crystal & space group & functional & K$_0$ [GPa] \\
\hline
ZnSc$_5$GaAl$_4$O$_{16}$ & #10 & DFT (r2SCAN) & 194 \\